MgZn3O4 in P3m1, (11-20) surface, 8.1 Å film | PET-OMat-S+D3(BJ) (machine-learned potential) | γ<sub>surf</sub> 1.34 J m⁻²
(11-20)-oriented trigonal CdZnS<sub>2</sub> surface in No. 156, film 3.9 angstroms in thickness | PET-OMat-S (machine-learned potential) | γ<sub>surf</sub> 0.25 J m⁻²
(100)-oriented tetragonal AlGaN<sub>2</sub> surface in No. 115, film 11.0 angstroms in thickness | PBE+D3(BJ) (remark: doubtful: it includes the strain energy of another functional's geometry) | γ<sub>surf</sub> 2.44 J m⁻²
(10-10)-oriented wurtzite CdS surface, film 14.3 angstroms in thickness | Stillinger-Weber (force field) | γ<sub>surf</sub> 0.80 J m⁻²
AgO in P21/c, (001) surface, 8.1 Å film | PBE+D3(BJ) (remark: doubtful: it includes the strain energy of another functional's geometry) | γ<sub>surf</sub> 0.92 J m⁻²
(11-20)-oriented rhombohedral LiBiO<sub>3</sub> surface in No. 167, film 10.8 angstroms in thickness | LDA | γ<sub>surf</sub> 1.36 J m⁻²
(100)-oriented orthorhombic GeSiO<sub>4</sub> surface in No. 31, film 4.1 angstroms in thickness | PBE+D3(BJ) (remark: doubtful: it includes the strain energy of another functional's geometry) | γ<sub>surf</sub> 2.48 J m⁻²
(10-10)-oriented trigonal CoZnTe<sub>2</sub> surface in No. 164, film 14.5 angstroms in thickness | SevenNet-l3i5 (machine-learned potential) | γ<sub>surf</sub> 0.26 J m⁻²